| Crystal | System | Functional | Remark | ω_soft (E ∥ a) [1/cm] | Soft-mode frequency along the b axis [1/cm] | Polar soft-mode frequency ωSM along c [1/cm] | Soft-mode fraction of the ionic dielectric constant along a | Proportion of the ionic dielectric response along b arising from the soft phonon | Soft-mode fraction of the ionic dielectric constant along c |
|---|---|---|---|---|---|---|---|---|---|
| anatase-structured TiO2 | I41/amd film, (112) orientation, biaxial strain of 0%, a ≤ b along the ideal anatase axes | LDA | the same calculation in r2SCAN+rVV10 missed its lab check; r2SCAN+rVV10 missed a lab check of how strain shifts anatase's soft mode | 240 | 240 | 347 | 0.38 | 0.38 | 1 |
| perovskite SrTiO3 with 1 In and 1 Ta both substituting for Ti per 4 formula units | most stable configuration found, fully relaxed, P1 symmetry, pseudocubic a ≤ b ≤ c | r2SCAN+rVV10 | this method missed its lab check; the cell is polar, so this may be a frozen ferroelectric's response; omits the quantum motion that keeps real SrTiO3 non-polar | 117 | 32 | 91 | 0.14 | 0.14 | 0.19 |
| rutile cell of 8 TiO2 formula units in which hafnium replaces 4 of the titanium atoms | Cm (No. 8), one SQS, σij = 0, ideal rutile frame with a ≤ b | LDA | the same calculation in r2SCAN+rVV10 missed its lab check; the cell is polar, so this may be a frozen ferroelectric's response; undoped rutile TiO2 comes out much too soft | 181 | 181 | 81 | 0.47 | 0.47 | 0.28 |
| anatase TiO2 co-doped with 1 Sr on Ti and 2 F on O sites per 8 formula units | space group P-42m, lowest-energy configuration sampled, fully relaxed at zero pressure, a ≤ b in the parent anatase frame | GGA-PBEsol | the same calculation in r2SCAN+rVV10 missed its lab check | 185 | 185 | 250 | 0.27 | 0.27 | 0.20 |